Calculated properties

Cu3GaAl2Se6 (space group C2, no. 5), tin on the aluminum site (site 1 of 3), 1 in 8 by PBEsol+D3(BJ) (remark: doubtful: it includes the strain energy of another functional's geometry) → substitution energy 2.0 eV
Ag2S (space group Cmcm, no. 63), platinum on the silver site (6-fold site), 1 in 16 by optB88-vdW (remark: doubtful: it includes the strain energy of another functional's geometry) → substitution energy 0.9 eV
Sc3Cu3Se4S2 (space group Cm, no. 8) by r2SCAN → hole mass (harmonic mean over directions) 0.449 m_e, shear modulus (Hill average) 34.76 GPa, Young's modulus (Hill average) 91.12 GPa, energy of mixing from ScCuSe2 and ScCuS2 in the P3m1 structure 3.355 meV/atom, Poisson's ratio (Hill average) 0.311, longitudinal speed of sound in a polycrystal 5.086 km/s
MnFe3Ni8 (space group Fmmm, no. 69) by MEAM (force field) → volume 11 Å³ per atom